{"compound": "GaAlAs2 (space group P-4m2) in which Be replaces 3.12% of the Ga atoms (3.4×10²⁰ cm⁻³)", "system": "ordered alloy, periodic array of neutral dopants, at the undoped r2SCAN lattice, site symmetry -42m", "method": "r²SCAN", "remark": "not checked against measurements", "mean nearest-neighbor distance of Be [Å]": 2.305, "displacement of Be from the lattice site [Å]": 0.00, "mean nearest-neighbor distance of the replaced atom in the undoped host [Å]": 2.460}